{"compound": "AuCaCuGe₂", "space_group": "No. 119", "method": "LDA", "electronic density of states near the Fermi level (within about 0.2 eV) [states/eV per atom]": 0.302}
{"compound": "SnHfSi2O8", "space_group": "Cmmm", "method": "HSE06+BSE", "n at 589 nm including e–h interaction": 1.959}
{"compound": "Ru₃Sb₂", "space_group": "No. 164", "method": "RPA@r²SCAN", "ΔH_f [eV atom⁻¹]": 0.16}
{"compound": "GaN₂Sb", "space_group": "No. 160", "method": "GGA-PBEsol", "calculated density [g/cm³]": 6.429, "nearest-neighbor distance averaged over all atoms [Å]": 2.039, "a [Å]": 3.227, "unit cell dimension c [Å]": 37.72, "mean Sb-site bond distance (CN = 4) [Å]": 2.289}
{"compound": "AlO₂STi₄", "space_group": "No. 187", "method": "GGA-PBEsol", "atomic volume [Å³ per atom]": 12.2}
{"compound": "Cl₃H₄NPb", "space_group": "No. 146", "system": "+2.25% [11̄00]/[0001] shear strain", "method": "r²SCAN", "E_strain [meV atom⁻¹]": 0.327, "shear component of the stress tensor [GPa]": 0.233}
{"compound": "As₂CdK₄", "space_group": "No. 166", "method": "r²SCAN", "remark": "doubtful", "m_h* (harmonic average over directions) [m₀]": 2.031}
{"compound": "Cu3SbS4", "space_group": "P-43m", "system": "+1.2% uniaxial strain along [111]", "method": "GGA-PBEsol", "electronic density of states near the Fermi level (within about 0.2 eV) [states/eV per atom]": 0.292, "E_strain [meV atom⁻¹]": 0.740, "uniaxial stress (tension positive) [GPa]": 1.041}
{"compound": "LuOF", "space_group": "Pnma", "method": "HSE", "calculated E_g [eV]": 7.13}
{"compound": "Bi4As2Se3", "space_group": "P-3m1", "method": "PBEsol+D3(BJ)", "atomic volume [Å³ per atom]": 26.0}
{"compound": "Al₃GaInP₅", "space_group": "No. 44", "method": "DD-r²SCANH", "calculated E_g [eV]": 2.43}
{"compound": "Ag₂Au₂BaCa", "space_group": "No. 164", "method": "mBEEF", "electronic density of states near the Fermi level (within about 0.2 eV) [states/eV per atom]": 0.358}
{"compound": "Cs₂MoO₂S₂", "space_group": "No. 15", "system": "-3.6% isotropic strain within the (001) plane", "method": "HSE", "calculated smallest direct gap [eV]": 3.285}
{"compound": "Cd3HgZn2Te6", "space_group": "Cm", "method": "HSEsol", "calculated E_g [eV]": 1.32}
{"compound": "Cl₆GeSr", "space_group": "No. 225", "method": "BEEF-vdW", "lowest optical-branch frequency at the BZ center (negative for an imaginary mode) [1/cm]": -56.49}
{"compound": "AgMn₂Nb₃", "space_group": "No. 123", "method": "HSE", "calculated E_g [eV]": 0.00}
{"compound": "Sn3C", "space_group": "R-3m", "method": "AM05", "atomic volume [Å³ per atom]": 20.5}
{"compound": "FH₂K₂Rb", "space_group": "No. 139", "system": "ε_biax = +1.5% in the (001) plane, all other strains zero", "method": "GGA-PBEsol", "static relative permittivity": 8.4}
{"compound": "Ag₂LaLi₄", "space_group": "No. 139", "system": "keeping the LaPd₄Ag₂ lattice", "method": "vdW-DF-C09", "electronic density of states near the Fermi level (within about 0.2 eV) [states/eV per atom]": 0.582}
{"compound": "Br₅ClInLi₂Rb", "space_group": "No. 1", "system": "at 2 GPa", "method": "GGA-PBEsol", "atomic volume [Å³ per atom]": 27.8}
{"compound": "C₃HfSi₂", "space_group": "No. 156", "method": "r²SCAN", "remark": "without LO-TO splitting", "highest optical phonon frequency at Γ [1/cm]": 911}
{"compound": "ordered AlAs₀.₅Sb₀.₅", "space_group": "No. 115", "system": "+1.2% isotropic strain within the (001) plane", "method": "SCAN+rVV10", "E_strain [meV atom⁻¹]": 2.351, "average of the two in-plane principal stresses (tension taken as positive) [GPa]": 1.180}
{"compound": "Ta2WSi2", "space_group": "P4/mbm", "method": "vdW-DF-C09", "atomic volume [Å³ per atom]": 15.2}
{"compound": "BCYZn", "space_group": "No. 129", "method": "r²SCAN+SOC", "ΔH_f [eV atom⁻¹]": -0.42}